Calculated properties

r2SCAN with HSE06 band edges gives a thulium vacancy in thulium uranium oxide Tm$_{6}$UO$_{12}$ (R$\bar{3}$, No. 148) (at the chemical potential limit most favorable to the defect) a formation energy with Fermi level in mid gap of 5.04 eV.
r2SCAN with HSE06 band edges gives substitutional lithium on the beryllium site in Cu$_{2}$BeSiS$_{4}$ (I$\bar{4}$2m, No. 121) (at the chemical potential limit most favorable to the defect) (remark: further charges may be stable) a formation energy with Fermi level in mid gap of -0.39 eV.
r2SCAN+rVV10 with HSE06 band edges gives substitutional cobalt on the indium site in Ag$_{2}$In$_{2}$TeSe$_{3}$ (C2, No. 5) (at the chemical potential limit most favorable to the defect) a formation energy with Fermi level in mid gap of 0.84 eV.
r2SCAN with HSE06 band edges gives a cesium vacancy in cesium sodium titanium oxide CsNaTiO$_{3}$ (Cmcm, No. 63) (at the chemical potential limit most favorable to the defect) (remark: further charges may be stable) a formation energy with Fermi level in mid gap of 0.36 eV.